Computed values

1. decomposition of surface-bound C2H6 to 2 surface-bound CH3 fragments on the Ru(10-15) facet: optB88-vdW//rev-vdW-DF2 (remark: not checked against measurements) ΔE_rxn (species adsorbed separately) -0.50 eV